Calculated properties

Task: estimate the r2SCAN+U result for palladium dioxide [Pbcn, #60].
Answer: density 7.33 g/cc
Experiment gives PdO2 (rutile, P42/mnm) a density of 7.44 g/cm³ (powder, pycnometric).

Q: What does DFT-r2SCAN give for Pd$_{3}$NiFe$_{4}$ [I4/mmm, #139]?
A: The incompressibility is 180 GPa.